Simulation summary

MgGe64 [No. 215] by r²SCAN+rVV10 → volume 22.6 Å³ per atom
Al4CdAs4S [No. 8] by r²SCAN+rVV10 → volume 23.0 Å³ per atom
ZnC2O4 [P21/c], (001) surface by r²SCAN → surface energy 0.24 J/m²
BiPtSb [No. 198] by GGA-PBEsol → density 12.19 g/cm³, energy above competing phases 10 meV/atom, states at Fermi level 0.22 per eV per atom